formula, case, functional, result
the first transition state in the aqueous oxidation of the Si-Ge bond of Si(OH)2F-GeH3 (a cluster model of SiGe) by peracetic acid, "3 further explicit waters, etchant at 1 mol/L, multistep oxidation; at this point: Si-O forms and H transfer", B3LYP-D4/C-PCM, Si–Ge distance to the leaving group 2.385 Å; magnitude of the unstable-mode frequency 195 cm⁻¹; bond-forming Si–O distance 2.283 Å; angle between the forming bond and the leaving-group bond 85 deg
"first TS of Si-Ge cleavage (SiGe cluster model Si(GeH3)(OH)F-GeH3, etching species F⁻, aqueous)", "3 further explicit waters, etchant at 1 mol/L, associative path; at this point: Si-F forms", B3LYP-D4/C-PCM, Si–Ge distance to the leaving group 2.391 Å; magnitude of the unstable-mode frequency 77 cm⁻¹; bond-forming Si–F distance 2.297 Å; angle between the forming bond and the leaving-group bond 80 deg
"second saddle point on the path by which water, aided by NH3, cleaves the Si–Ge bond of the SiGe model compound SiH2(OH)-GeH3 in aqueous solution", "3 further explicit waters, etchant at 1 mol/L, associative path; at this point: Si-Ge breaks", B3LYP-D4/C-PCM, Si–Ge distance to the leaving group 2.946 Å; magnitude of the unstable-mode frequency 77 cm⁻¹
second transition state in the aqueous oxidation of the Si-Ge bond of SiH(OH)2-GeH3 (a cluster model of SiGe) by H2O2 with HF, "3 further explicit waters, etchant at 1 mol/L, its parts already together, multistep oxidation; at this point: H transfer", B3LYP-D4/C-PCM, Si–Ge distance to the leaving group 2.418 Å; magnitude of the unstable-mode frequency 437 cm⁻¹
the transition state in the aqueous oxidation of the Si-Ge bond of SiH2(OH)-GeH3 (a cluster model of SiGe) by ClO⁻, "3 further explicit waters, etchant at 1 mol/L, one-step oxidation; at this point: Si-O forms, Ge-O forms, Si-Ge breaks and O-Cl breaks", B3LYP-D4/C-PCM, Si–Ge distance to the leaving group 2.405 Å; magnitude of the unstable-mode frequency 96 cm⁻¹; bond-forming Si–O distance 2.252 Å; angle between the forming bond and the leaving-group bond 80 deg
intermediate in the aqueous oxidation of the Si-Ge bond of SiH(GeH3)(OH)-GeH3 (a cluster model of SiGe) by peracetic acid with HF, "3 further explicit waters, etchant at 1 mol/L, its parts already together, multistep oxidation; at this point: adduct", B3LYP-D4/C-PCM, Si–Ge distance to the leaving group 2.423 Å
second transition state (TS2) on the pathway in which OH⁻ attacks Si(GeH3)(OH)2-GeH3 (a cluster representing SiGe) in water and breaks its Si–Ge bond, "1 further explicit water, etchant at 1 mol/L, associative path; at this point: Si-Ge breaks", B3LYP-D4/C-PCM, Si–Ge distance to the leaving group 2.913 Å; magnitude of the unstable-mode frequency 66 cm⁻¹
the first transition state in the aqueous cleavage of the Si-Ge bond of Si(GeH3)(SiH3)(OH)-GeH3 (a cluster model of SiGe) by HF2⁻, "3 further explicit waters, etchant at 1 mol/L, associative path; at this point: Si-F forms and 2 H transfers", B3LYP-D4/C-PCM, Si–Ge distance to the leaving group 2.449 Å; magnitude of the unstable-mode frequency 138 cm⁻¹; bond-forming Si–F distance 2.202 Å; angle between the forming bond and the leaving-group bond 177 deg
"intermediate along the hydrolytic pathway breaking the Si-Ge bond of SiH3-GeH3 (cluster model for SiGe) by water, aided by H3PO4, in aqueous medium", "3 further explicit waters, etchant at 1 mol/L, direct path with no adduct; at this point: with the bond broken and a new group on the center", B3LYP-D4/C-PCM, Si–Ge distance to the leaving group 4.266 Å; interatomic distance between Si and O in the new bond 1.677 Å; angle between the newly bound group and the leaving group at the reaction center 41 deg
TS4 of Si-Ge bond breaking in SiF3-Ge(GeH3)3 (SiGe cluster model) by the HF2⁻ anion in water, "3 further explicit waters, etchant at 1 mol/L, associative path; at this point: H transfer", B3LYP-D4/C-PCM, Si–Ge distance to the leaving group 4.539 Å; magnitude of the unstable-mode frequency 1266 cm⁻¹
the third transition state in the aqueous cleavage of the Si-Ge bond of SiH2(GeH3)-GeH3 (a cluster model of SiGe) by OH⁻, "1 further explicit water, etchant at 1 mol/L, associative path; at this point: H transfer", B3LYP-D4/C-PCM, Si–Ge distance to the leaving group 4.103 Å; magnitude of the unstable-mode frequency 1378 cm⁻¹